{"compound": "Bi3Ag4Ca4Sb", "space_group": "Pm", "method": "DFT-r2SCAN", "mean bond length at the Sb site for 9-fold coordination [angstrom]": 3.096, "mean bond length at the Bi site for 9-fold coordination [angstrom]": 3.144}